## InGaZnO4 in the amorphous state, O atom (bonded to 1 In and 2 Ga; 3.14 Å from the defect) at an O vacancy (charge +2; the missing O was bonded to 3 In and 1 Ga; nearest metals In at 2.2 Å, Ga at 2.4 Å, In at 2.4 Å, In at 2.6 Å and Ga at 3.4 Å)
HSE06 on r²SCAN geometries results
remark: such values missed their lab check; a learned potential made the glass
C_Q(¹⁷O): 3.95 MHz